Simulation summary

compound; case; theory; remark; result
Si-N bond breaking by H2O, with assistance from NH₃, in the water-solvated Si(CH₂SiH₃)(OH)₂-NHSiH₃ cluster model of SiCN; associative pathway, 3 additional explicit waters, etchant concentration 1 mol/L; ωB97M-V/SMD//B3LYP-D4; "this method missed its lab check; the change with temperature is unreliable; ωB97M-V's Si-N barriers are far below those from measured etch rates"; "effective activation Gibbs energy at 80 °C (maximum rise above the lowest preceding minimum, reactants included) 88.7 kJ/mol; log10 k (Eyring, per bond, k in s⁻¹, 80 °C, 1 M etchant) -0.3"
peracetic acid (PAA) oxidation of the Si–Si bond of the Si model cluster SiF₃–SiH(SiH₃)₂ in aqueous solution; multistep oxidation in 1 M etchant with 3 extra explicit solvent waters; ωB97M-V/SMD//B3LYP-D4; "this method missed its lab check; the change with temperature is unreliable"; "effective activation Gibbs energy at 80 °C (maximum rise above the lowest preceding minimum, reactants included) 60.3 kJ/mol; log10 k (Eyring, per bond, k in s⁻¹, 80 °C, 1 M etchant) 4.0"
the aqueous cleavage of the Si-O bond of Si(GeH3)3-OH (a cluster model of SiGe) by OH⁻; 3 further explicit waters, etchant at 1 mol/L, associative path; ωB97M-V/SMD//B3LYP-D4; "this method missed its lab check; the change with temperature is unreliable"; "effective activation Gibbs energy at 80 °C (maximum rise above the lowest preceding minimum, reactants included) 55.8 kJ/mol; log10 k (Eyring, per bond, k in s⁻¹, 80 °C, 1 M etchant) 4.6"
aqueous cleavage of the Si-C bond of Si(OH)F2-CH2SiH3 (a cluster model of SiC or SiCO) by OH⁻ with N(CH3)4⁺; microsolvated by 3 additional H2O, c(preassociated etchant) = 1 mol/L, associative path; ωB97M-V/SMD//B3LYP-D4; "this method missed its lab check; the change with temperature is unreliable"; "effective activation Gibbs energy at 80 °C (maximum rise above the lowest preceding minimum, reactants included) 126.6 kJ/mol; log10 of the Eyring rate constant per bond (s⁻¹) at 80 °C and 1 M preassociated etchant -5.9"
the aqueous oxidation of the Si-H bond of SiH(SiH3)F-H (a cluster model of silicon) by HO2⁻; 3 further explicit waters, etchant at 1 mol/L, multistep oxidation; ωB97M-V/SMD//B3LYP-D4; "this method missed its lab check; the change with temperature is unreliable; probably too high, as this functional overestimates saddles with a long O-O bond"; "effective activation Gibbs energy at 80 °C (maximum rise above the lowest preceding minimum, reactants included) 72.7 kJ/mol; log10 k (Eyring, per bond, k in s⁻¹, 80 °C, 1 M etchant) 2.1"
Ge–Ge scission by F⁻ in aqueous media (germanium modeled as the Ge(GeH₃)(OH)F–GeH₃ cluster); associative pathway, 3 additional explicit waters, etchant concentration 1 mol/L; ωB97M-V/SMD//B3LYP-D4; "this method missed its lab check; the change with temperature is unreliable; ωB97M-V's barriers for Ge and SiGe are far above those from measured etch rates"; "effective activation Gibbs energy at 80 °C (maximum rise above the lowest preceding minimum, reactants included) 131.6 kJ/mol; log10 k (Eyring, per bond, k in s⁻¹, 80 °C, 1 M etchant) -6.6"
the aqueous cleavage of the Ge-Si bond of Ge(SiH3)(OH)F-SiH3 (a cluster model of SiGe) by HF; 3 further explicit waters, etchant at 1 mol/L, associative path; ωB97M-V/SMD//B3LYP-D4; "this method missed its lab check; the change with temperature is unreliable; ωB97M-V's barriers for Ge and SiGe are far above those from measured etch rates"; "effective activation Gibbs energy at 80 °C (maximum rise above the lowest preceding minimum, reactants included) 167.7 kJ/mol; log10 k (Eyring, per bond, k in s⁻¹, 80 °C, 1 M etchant) -11.9"
the aqueous cleavage of the Mo-O bond of MoO2(OH)-OMoO2OH (a cluster model of MoO3) by HCl; 3 further explicit waters, etchant at 1 mol/L, its parts already together, a path on which the metal first binds the new group; ωB97M-V/SMD//B3LYP-D4; "this method missed its lab check; the change with temperature is unreliable; the metal has fewer neighbors than in many solids, so may react far more easily than its film; the metal may hold too few waters; ωB97M-V's barriers on metals are below measured ones; forms with a further bridge, which can be much lower, were left out"; "effective activation Gibbs energy at 80 °C (maximum rise above the lowest preceding minimum, reactants included) 41.2 kJ/mol; log10 of the Eyring rate constant per bond (s⁻¹) at 80 °C and 1 M preassociated etchant 6.8"
Sc–O bond cleavage in ScCl₂(H₂O)-OSc(OH)₂(H₂O) (a cluster model of Sc₂O₃) by HF₂⁻ in aqueous solution; pathway with the entering group first bound to the metal, at 1 M etchant with 3 more explicit waters; ωB97M-V/SMD//B3LYP-D4; "this method missed its lab check; the change with temperature is unreliable; the metal has fewer neighbors than in many solids, so may react far more easily than its film; the metal may hold too few waters; ωB97M-V's barriers on metals are below measured ones; forms with a further bridge, which can be much lower, were left out"; "effective activation Gibbs energy at 80 °C (maximum rise above the lowest preceding minimum, reactants included) 55.6 kJ/mol; log10 k (Eyring, per bond, k in s⁻¹, 80 °C, 1 M etchant) 4.6"
SiH(GeH₃)₂-GeH₃ + NH₄⁺/F⁻ (aqueous Si–Ge cleavage, SiGe cluster model); microsolvated by 3 additional H2O, c(preassociated etchant) = 1 mol/L, associative path; ωB97M-V/SMD//B3LYP-D4; "this method missed its lab check; the change with temperature is unreliable; ωB97M-V's barriers for Ge and SiGe are far above those from measured etch rates"; "effective activation Gibbs energy at 80 °C (maximum rise above the lowest preceding minimum, reactants included) 102.9 kJ/mol; log10 of the Eyring rate constant per bond (s⁻¹) at 80 °C and 1 M preassociated etchant -2.4"
HF attack on a Hf(OH)F₂-OHf(OH)₃ cluster representing HfO₂ with Hf–O bond rupture in aqueous medium; pathway with the entering group first bound to the metal, at 1 M etchant with 3 more explicit waters; ωB97M-V/SMD//B3LYP-D4; "this method missed its lab check; the change with temperature is unreliable; the metal has fewer neighbors than in many solids, so may react far more easily than its film; the metal may hold too few waters; ωB97M-V's barriers on metals are below measured ones; forms with a further bridge, which can be much lower, were left out"; "effective activation Gibbs energy at 80 °C (maximum rise above the lowest preceding minimum, reactants included) 63.2 kJ/mol; log10 k (Eyring, per bond, k in s⁻¹, 80 °C, 1 M etchant) 3.5"
H₃PO₄ attack on a Si(OSiH₃)₂(OCH₃)-OSiH₃ cluster representing SiO₂ with Si–O bond rupture in aqueous medium; associative pathway, 3 additional explicit waters, etchant concentration 1 mol/L; ωB97M-V/SMD//B3LYP-D4; "this method missed its lab check; the change with temperature is unreliable; a lower path may exist"; "effective activation Gibbs energy at 80 °C (maximum rise above the lowest preceding minimum, reactants included) 83.8 kJ/mol; log10 k (Eyring, per bond, k in s⁻¹, 80 °C, 1 M etchant) 0.5; effective activation Gibbs energy at 160 °C (maximum rise above the lowest preceding minimum, reactants included) 101.0 kJ/mol; log10 k (Eyring, per bond, k in s⁻¹, 160 °C, 1 M etchant) 0.8"
the aqueous cleavage of the Si-H bond of SiH3-H by water (helped by NH3); 3 further explicit waters, etchant at 1 mol/L, associative path; ωB97M-V/SMD//B3LYP-D4; "this method missed its lab check; the change with temperature is unreliable; rough, as its top isn't a saddle"; "effective activation Gibbs energy at 80 °C (maximum rise above the lowest preceding minimum, reactants included) 102.4 kJ/mol; log10 k (Eyring, per bond, k in s⁻¹, 80 °C, 1 M etchant) -2.3"
the aqueous oxidation of the Si-Ge bond of Si(OH)3-GeH3 (a cluster model of SiGe) by H2O2 with F⁻; 3 further explicit waters, etchant at 1 mol/L, its parts already together, multistep oxidation; ωB97M-V/SMD//B3LYP-D4; "this method missed its lab check; the change with temperature is unreliable; ωB97M-V's barriers for Ge and SiGe are far above those from measured etch rates"; "effective activation Gibbs energy at 80 °C (maximum rise above the lowest preceding minimum, reactants included) 54.5 kJ/mol; log10 of the Eyring rate constant per bond (s⁻¹) at 80 °C and 1 M preassociated etchant 4.8"
reaction of the silicon oxynitride model cluster Si(NH₂)₂(OH)-OSiH₃ with aqueous H₂PO₄⁻ to break the Si–O bond; associative pathway, 3 additional explicit waters, etchant concentration 1 mol/L; ωB97M-V/SMD//B3LYP-D4; "this method missed its lab check; the change with temperature is unreliable; probably overstates the barrier, as another protonated group would leave first"; "free energy of activation ΔG_act (80 °C, max. rise from reactants or any prior minimum, even off-path) 60.1 kJ/mol; log10 k (Eyring, per bond, k in s⁻¹, 80 °C, 1 M etchant) 4.0; free energy of activation ΔG_act (160 °C, max. rise from reactants or any prior minimum, even off-path) 64.5 kJ/mol; log10 k (Eyring, per bond, k in s⁻¹, 160 °C, 1 M etchant) 5.2"
H₃O⁺-mediated In–As bond hydrolysis in In(OH)₂(H₂O)–AsH₂ (InAs cluster model) in aqueous solution; no explicit water beyond the model, etchant concentration 1 mol·L⁻¹, hydrolysis mechanism; ωB97M-V/SMD//B3LYP-D4; "this method missed its lab check; the change with temperature is unreliable; the metal has fewer neighbors than in many solids, so may react far more easily than its film; the metal may hold too few waters; with so few waters the barrier may be far off; ωB97M-V's barriers on metals are below measured ones"; "effective activation Gibbs energy at 80 °C (maximum rise above the lowest preceding minimum, reactants included) 126.6 kJ/mol; log10 k (Eyring, per bond, k in s⁻¹, 80 °C, 1 M etchant) -5.9; effective activation Gibbs energy at 160 °C (maximum rise above the lowest preceding minimum, reactants included) 129.6 kJ/mol; log10 k (Eyring, per bond, k in s⁻¹, 160 °C, 1 M etchant) -2.7"
Si–Ge oxidation reaction between HO₂⁻ and the Si(GeH₃)(OH)₂–GeH₃ molecular cluster model of SiGe in aqueous solution; 1 extra explicit H2O, 1 M etchant, multistep oxidation; ωB97M-V/SMD//B3LYP-D4; "this method missed its lab check; the change with temperature is unreliable; with so few waters the barrier may be far off; ωB97M-V's barriers for Ge and SiGe are far above those from measured etch rates"; "effective activation Gibbs energy at 80 °C (maximum rise above the lowest preceding minimum, reactants included) 30.4 kJ/mol; log10 k (Eyring, per bond, k in s⁻¹, 80 °C, 1 M etchant) 8.4"
the aqueous cleavage of the Si-O bond of SiH2(GeH3)-OH (a cluster model of SiGe) by F⁻; 3 further explicit waters, etchant at 1 mol/L, associative path; ωB97M-V/SMD//B3LYP-D4; "this method missed its lab check; the change with temperature is unreliable; rough, as its top isn't a saddle"; "effective activation Gibbs energy at 80 °C (maximum rise above the lowest preceding minimum, reactants included) 92.6 kJ/mol; log10 k (Eyring, per bond, k in s⁻¹, 80 °C, 1 M etchant) -0.8"
aqueous cleavage of the Si-Si bond of SiF3-SiH2PH2 (a cluster model of phosphorus-doped silicon) by HF; associative pathway, 3 additional explicit waters, etchant concentration 1 mol/L; ωB97M-V/SMD//B3LYP-D4; "this method missed its lab check; the change with temperature is unreliable"; "effective activation Gibbs energy at 80 °C (maximum rise above the lowest preceding minimum, reactants included) 115.9 kJ/mol; log10 k (Eyring, per bond, k in s⁻¹, 80 °C, 1 M etchant) -4.3"
the aqueous cleavage of the In-O bond of In(OH)2(H2O)-OGa(OH)2(H2O) (a cluster model of an oxide of In, Ga, Zn or Sn, such as IGZO or ITO) by HF with H3O⁺; 3 further explicit waters, etchant at 1 mol/L, its parts already together, a path on which the metal first binds the new group; ωB97M-V/SMD//B3LYP-D4; "this method missed its lab check; the change with temperature is unreliable; the metal has fewer neighbors than in many solids, so may react far more easily than its film; the metal may hold too few waters; ωB97M-V's barriers on metals are below measured ones; forms with a further bridge, which can be much lower, were left out"; "effective activation Gibbs energy at 80 °C (maximum rise above the lowest preceding minimum, reactants included) 45.6 kJ/mol; log10 of the Eyring rate constant per bond (s⁻¹) at 80 °C and 1 M preassociated etchant 6.1"
the aqueous oxidation of the Si-Si bond of SiH2(SiH3)-SiH3 (a cluster model of silicon) by HO2⁻; 1 further explicit water, etchant at 1 mol/L, multistep oxidation; ωB97M-V/SMD//B3LYP-D4; "this method missed its lab check; the change with temperature is unreliable; with so few waters the barrier may be far off"; "effective activation Gibbs energy at 80 °C (maximum rise above the lowest preceding minimum, reactants included) 44.8 kJ/mol; log10 k (Eyring, per bond, k in s⁻¹, 80 °C, 1 M etchant) 6.2"
Si–O bond cleavage in Si(OSiH₃)(OH)₂-OSiH₃ (a cluster model of SiO₂) by F⁻ in aqueous solution; etchant 1 mol dm⁻³, 1 additional explicit solvent water, associative mechanism; ωB97M-V/SMD//B3LYP-D4; "this method missed its lab check; the change with temperature is unreliable; with so few waters the barrier may be far off"; "effective activation Gibbs energy at 80 °C (maximum rise above the lowest preceding minimum, reactants included) 47.2 kJ/mol; log10 k (Eyring, per bond, k in s⁻¹, 80 °C, 1 M etchant) 5.9"
Si(OH)₃-NHSiH₃ + H2O reaction in aqueous solution (Si–N cleavage, silicon nitride cluster model); no explicit water beyond the model, etchant concentration 1 mol·L⁻¹, direct mechanism, no adduct formed; ωB97M-V/SMD//B3LYP-D4; "this method missed its lab check; the change with temperature is unreliable; ωB97M-V's Si-N barriers are far below those from measured etch rates"; "effective activation Gibbs energy at 80 °C (maximum rise above the lowest preceding minimum, reactants included) 128.2 kJ/mol; lg(k/s⁻¹) per bond from Eyring theory in pure H2O at 80 °C -6.1; effective activation Gibbs energy at 160 °C (maximum rise above the lowest preceding minimum, reactants included) 135.1 kJ/mol; lg(k/s⁻¹) per bond from Eyring theory in pure H2O at 160 °C -3.3"
wet-etch step in which aqueous NH₂O⁻ breaks the SiH₂-Si bond on a Si(100)-like edge of the H-capped Si10 cage; associative pathway, 3 additional explicit waters, etchant concentration 1 mol/L; ωB97M-V/SMD//B3LYP-D4; "this method missed its lab check; the change with temperature is unreliable"; "effective activation Gibbs energy at 80 °C (maximum rise above the lowest preceding minimum, reactants included) 60.7 kJ/mol; log10 k (Eyring, per bond, k in s⁻¹, 80 °C, 1 M etchant) 3.9"
aq. H₂SO₅ oxidation of SiH₂(OH)-GeH₃ (Si-Ge bond, SiGe cluster model); 3 extra explicit H2O, preassociated etchant at 1 mol/L, multistep oxidation; ωB97M-V/SMD//B3LYP-D4; "this method missed its lab check; the change with temperature is unreliable; a lower path may exist; ωB97M-V's barriers for Ge and SiGe are far above those from measured etch rates"; "effective activation Gibbs energy at 80 °C (maximum rise above the lowest preceding minimum, reactants included) 101.3 kJ/mol; log10 of the Eyring rate constant per bond (s⁻¹) at 80 °C and 1 M preassociated etchant -2.1; effective activation Gibbs energy at 130 °C (maximum rise above the lowest preceding minimum, reactants included) 110.6 kJ/mol; log10 of the Eyring rate constant per bond (s⁻¹) at 130 °C and 1 M preassociated etchant -1.4"